PET-OMAD-S (machine-learned potential) run on Sr4SeTe3 (Cmmm) finished: elastic-constant Debye temperature T_D = 217.0 K
DFT-PBEsol run on LuBiO4 (P2/c) finished: elastic-constant Debye temperature T_D = 242.2 K
PET-OMAD-S (machine-learned potential) run on Cu3Pd3Au6In4 (Fmmm, #69) finished: elastic-constant Debye temperature T_D = 179.4 K
rigid-ion Morse (force field) run on ZnGe2O5 (C2/c, #15) finished: elastic-constant Debye temperature T_D = 519.2 K